B₂NP (R3m) was studied in DFT-PBEsol, where its V/N equals 8.7 Å³/atom.
Within PET-MAD-S 1.6 (machine-learned potential), Sn₂AuCu₂Ag (I4mm) (+2% (100) biaxial strain) is found to have a V/N of 18.6 Å³/atom.
AlFeLa₂O₆ (R3̄) was studied in PET-OMat-S (machine-learned potential), where its V/N equals 11.5 Å³/atom.
ordered InP₀.₅As₀.₅ (P3m1) was studied in r2SCAN+rVV10, where its V/N equals 26.8 Å³/atom.